Computed values

the product complex of the gas-phase protolysis Ti(N(CH3)2)3Cp + HCl → Ti(N(CH3)2)2CpCl + HN(CH3)2, singlet
functional: PBE0-D3(BJ)//ωB97X-D3(BJ)
remark: not checked against measurements
H − H(separated reactants) at 298 K: -91.8 kJ mol⁻¹

product complex of the gas-phase silylation Pt(MeCp)(CH3)3 + SiH4 → Pt(SiH3)(CH3)3 + MeCpH, singlet; MeCpH: 1-methylcyclopentadiene
functional: ωB97M-V//ωB97X-D3(BJ)
remark: not checked against measurements
H − H(separated reactants) at 298 K: -18.8 kJ mol⁻¹

intermediate of the gas-phase oxidative addition Ru(acac)2(CO) + SiH4 → RuH(SiH3)(acac)2(CO), singlet, with both the old and the new bonds; acac: acetylacetonate
functional: PBE0-D3(BJ)//ωB97X-D3(BJ)
remark: not checked against measurements
H − H(separated reactants) at 298 K: -75.6 kJ mol⁻¹

intermediate in the gas-phase ligand metathesis CuCl + BH3 → CuH + BH2Cl, on the singlet surface, new bonds made with the old ones still present
functional: PW6B95-D3(BJ)//ωB97X-D3(BJ)
remark: not checked against measurements
H − H(separated reactants) at 298 K: -103.8 kJ mol⁻¹

product complex of the gas-phase reaction Hf(CH3O)3Cp + SiH3OH → Hf(OSiH3)(CH3O)2Cp + CH3OH, singlet; second reactant: a molecular model of a lone silanol, in its smallest model; surface modeled: silica
functional: PBE0-D3(BJ)//ωB97X-D3(BJ)
remark: not checked against measurements
H − H(separated reactants) at 298 K: -57.0 kJ mol⁻¹

the reactant complex of the gas-phase oxidative addition CoCp(CO) + NH3 → CoH(NH2)Cp(CO), triplet
functional: r²SCAN-D4//ωB97X-D3(BJ)
remark: not checked against measurements
H − H(separated reactants) at 298 K: -53.5 kJ mol⁻¹

intermediate of the gas-phase ligand exchange Al(CH3CH(CH3)O)(CH3)2 + AlH3 → AlH(CH3)2 + AlH2(CH3CH(CH3)O), on the singlet surface, new bonds made with the old ones still present
functional: PW6B95-D3(BJ)//ωB97X-D3(BJ)
remark: not checked against measurements
H − H(separated reactants) at 298 K: -194.8 kJ mol⁻¹

the reactant complex of the gas-phase oxidative addition Mo(CO)5 + H2O → MoH(OH)(CO)5, singlet
functional: PW6B95-D3(BJ)//ωB97X-D3(BJ)
remark: not checked against measurements
H − H(separated reactants) at 298 K: -72.8 kJ mol⁻¹

product complex of the gas-phase protolysis Pt(acac)2 + HI → Pt(acac)I + Hacac, singlet; Hacac: acetylacetone (enol), acac: acetylacetonate
functional: PW6B95-D3(BJ)//ωB97X-D3(BJ)
remark: not checked against measurements
H − H(separated reactants) at 298 K: -68.5 kJ mol⁻¹

an intermediate of the gas-phase ligand exchange BBr3 + AlH3 → BHBr2 + AlH2Br, singlet, with both the old and the new bonds
functional: PW6B95-D3(BJ)//ωB97X-D3(BJ)
remark: not checked against measurements
H − H(separated reactants) at 298 K: -116.8 kJ mol⁻¹

reactant-complex minimum on the gas-phase potential energy surface for the addition MoO2I2 + CH3OH → Mo(OHCH2O)(OH)I2, spin singlet
functional: r²SCAN-D4//ωB97X-D3(BJ)
remark: not checked against measurements
H − H(separated reactants) at 298 K: -32.1 kJ mol⁻¹

product complex of the gas-phase reaction Ru(C2H5)Cp(CO)2 + Si(NH2)4 → Ru(NHSi(NH2)3)(C2H5)(CO)2 + CpH, singlet; second reactant: a molecular model of an amino group; surface modeled: silicon nitride
functional: r²SCAN-D4//ωB97X-D3(BJ)
remark: not checked against measurements
H − H(separated reactants) at 298 K: 57.2 kJ mol⁻¹

pre-reaction complex of the gas-phase ligand exchange VCl4 + Al(CH3)3 → V(CH3)Cl3 + Al(CH3)2Cl, doublet state
functional: r²SCAN-D4//ωB97X-D3(BJ)
remark: not checked against measurements
H − H(separated reactants) at 298 K: -22.3 kJ mol⁻¹

post-reaction complex for the gas-phase ligand metathesis NbI5 + AlH3 → NbHI4 + AlH2I, spin singlet
functional: r²SCAN-D4//ωB97X-D3(BJ)
remark: not checked against measurements
H − H(separated reactants) at 298 K: -173.9 kJ mol⁻¹

product complex of the gas-phase ligand exchange Rh(acac)(cod) + Si2H6 → RhH(cod) + CH3C(O)CHC(CH3)OSiH2SiH3, singlet; acac: acetylacetonate, cod: 1,5-cyclooctadiene
functional: PBE0-D3(BJ)//ωB97X-D3(BJ)
remark: not checked against measurements
H − H(separated reactants) at 298 K: -36.0 kJ mol⁻¹

reactant complex (RC) of the protolysis Al(C2H5)3(g) + CH3OH(g) → Al(C2H5)2(CH3O)(g) + C2H6(g), spin singlet
functional: r²SCAN-D4//ωB97X-D3(BJ)
remark: not checked against measurements
H − H(separated reactants) at 298 K: -84.3 kJ mol⁻¹

reactant complex for gas-phase oxidative addition of N2H4 to PtCl2(CO)2 to give Pt(NH2)2Cl2(CO)2, spin singlet
functional: r²SCAN-D4//ωB97X-D3(BJ)
remark: not checked against measurements
H − H(separated reactants) at 298 K: -29.4 kJ mol⁻¹

the reactant complex of the gas-phase reaction Al(CH3CH(CH3)O)(CH3)2 + Si(OH)(OSiH3)3 → Al(CH3)2(OH) + Si(OSiH3)3(OCH(CH3)2), singlet; second reactant: a molecular model of a lone silanol; surface modeled: silica
functional: PBE0-D3(BJ)//ωB97X-D3(BJ)
remark: not checked against measurements
H − H(separated reactants) at 298 K: -93.5 kJ mol⁻¹

reactant complex of the gas-phase reaction Al(CH3CH(CH3)O)(CH3)2 + cyclo[OSiH2OSiH2OSiH2] → Al(OSiH2OSiH2OSiH2CH3)(CH3CH(CH3)O)(CH3), singlet; second reactant: a molecular model of a siloxane ring of three Si; surface modeled: silica
functional: PW6B95-D3(BJ)//ωB97X-D3(BJ)
remark: not checked against measurements
H − H(separated reactants) at 298 K: -98.0 kJ mol⁻¹

reactant complex of the gas-phase abstraction Ti(N(CH3)2)4 + H → Ti(CH3NCH2)(N(CH3)2)3 + H2, doublet state
functional: PBE0-D3(BJ)//ωB97X-D3(BJ)
remark: not checked against measurements
H − H(separated reactants) at 298 K: -25.9 kJ mol⁻¹

intermediate of the gas-phase ligand exchange Ir(CH2CHCHCH2)Cp + AlH3 → IrH(CH2CHCHCH2) + AlH2Cp, on the singlet surface, new bonds made with the old ones still present
functional: r²SCAN-D4//ωB97X-D3(BJ)
remark: not checked against measurements
H − H(separated reactants) at 298 K: -112.2 kJ mol⁻¹

product complex of the gas-phase reaction NH3 + Si(OH)3(Si(OH)3) → SiH(OH)3 + Si(OH)3(NH2), singlet; second reactant: a molecular model of an oxygen vacancy, which is an Si-Si bond; surface modeled: silica
functional: r²SCAN-D4//ωB97X-D3(BJ)
remark: not checked against measurements
H − H(separated reactants) at 298 K: -140.1 kJ mol⁻¹

reactant complex of the gas-phase oxidative addition Rh(acac) + HI → RhH(acac)I, triplet; acac: acetylacetonate
functional: ωB97M-V//ωB97X-D3(BJ)
remark: not checked against measurements; a ground state's spin is unsure
H − H(separated reactants) at 298 K: -69.5 kJ mol⁻¹

product-side complex in the gas-phase protolytic ligand exchange Ni(CH2CHCH2)2 + HCl → Ni(CH2CHCH2)Cl + CH3CHCH2, spin singlet
functional: PBE0-D3(BJ)//ωB97X-D3(BJ)
remark: not checked against measurements
H − H(separated reactants) at 298 K: -109.0 kJ mol⁻¹